Calculated properties

According to Boltzmann equation in r²SCAN, Cs$_2$TlGaTe$_4$ [C2, monoclinic] (temperature: 300) has an average phonon linewidth-to-frequency ratio at room temperature from the Boltzmann transport equation with r2SCAN of 11.57 %.

At the Boltzmann equation in r²SCAN level, NiPtO$_3$ [R3c, rhombohedral] (temperature: 300) shows an average phonon linewidth-to-frequency ratio at room temperature from the Boltzmann transport equation with r2SCAN of 0.74 % and a coherence fraction κ$_C$/(κ$_P$ + κ$_C$) at room temperature from r2SCAN BTE calculations of 0.55 %.